{"formula": "YZrCu₂Ge₂", "sg": "P-6m2", "xc": "DFT-r2SCAN", "energy of formation [eV/atom]": -0.7}
{"formula": "Zr₂Ti₂SnSb", "sg": "I4mm", "case": "in the unit cell of Zr₂Ti₂BiSb", "xc": "WC", "computed band gap [eV]": 0.0}
{"formula": "VAu", "sg": "P4/nmm", "xc": "DFT-HSE06", "remark": "doubtful", "volume [Å³/atom]": 16}
{"formula": "MgTi₂Rh₃", "sg": "P4/mmm", "xc": "r²SCAN+SOC", "density of states within about 0.2 eV of the Fermi level [states/eV per atom]": 0.696}
{"formula": "B2 rhodium aluminide", "case": "-3% biaxial strain parallel to (110), zero out-of-plane strain", "xc": "GW (G₀W₀@PBEsol)", "computed band gap [eV]": 0.0}
{"formula": "PbSnTe₂", "sg": "R3m", "case": "+2.4% axial strain along [1-100] at fixed cross-section", "xc": "HISS", "computed smallest direct gap [eV]": 1.525, "energy relative to the unstrained cell [meV/atom]": 3.314, "uniaxial stress, positive in tension [GPa]": 1.242}
{"formula": "ScAu₅Si", "sg": "P4/mmm", "xc": "DFT (LDA)", "volume [Å³/atom]": 17}
{"formula": "Mg₃Ge₂CN₆", "sg": "C2/m", "xc": "TASK", "hole mass (harmonic mean over directions) [m_e]": 0.970}
{"formula": "TaZrC", "sg": "P31m", "xc": "DFT-PBEsol", "elastic constant C33 [GPa]": 345.6, "elastic constant C44 [GPa]": 94.24, "Poisson's ratio (Hill average)": 0.301, "longitudinal speed of sound in a polycrystal [km/s]": 5.729, "transverse speed of sound in a polycrystal [km/s]": 3.058, "elastic Debye temperature [K]": 413.1}
{"formula": "CaHfGeO₅", "sg": "C2/c", "case": "+3% biaxial strain parallel to (001), zero out-of-plane strain", "xc": "DFT-HSE06", "computed smallest direct gap [eV]": 5.378}
{"formula": "MgZnTe₂", "sg": "P-4m2", "case": "+1% equibiaxial strain in (100)", "xc": "DFT-r2SCAN", "lattice constant c [Å]": 6.400, "density [g/cm³]": 4.545, "mean distance to the nearest neighbour [Å]": 2.706, "shortest distance from Te to its first shell of neighbours [Å]": 2.674, "longest distance from Te to its first shell of neighbours [Å]": 2.795, "strain normal to the (100) plane [%]": -0.712}
{"formula": "Na₂YScSe₃S", "sg": "Pm", "xc": "r²SCAN+D3(BJ)", "remark": "doubtful", "mean electron mass [m_e]": 0.66}
{"formula": "Li2B2ZrO6", "sg": "R-3m", "xc": "DFT-HSE06", "energy of formation [eV/atom]": -2.7}
{"formula": "yttrium orthoniobate (YNbO₄)", "sg": "P2/c", "xc": "r²SCAN+D3(BJ)", "lowest optical phonon at the zone centre (negative if imaginary) [cm⁻¹]": 141.8, "mean electronic relative permittivity": 4.562, "long-wavelength refractive index (mean over directions)": 2.136}
{"formula": "Sc₃AlC", "sg": "P6₃/mmc", "xc": "MS-PBEl", "density of states within about 0.2 eV of the Fermi level [states/eV per atom]": 0.269}
{"formula": "palladium(II) selenite (PdSeO₃)", "sg": "P2₁/m", "case": "-2.4% equibiaxial strain in (001)", "xc": "DFT (LDA)", "remark": "without LO-TO splitting", "top optical phonon [cm-1]": 629}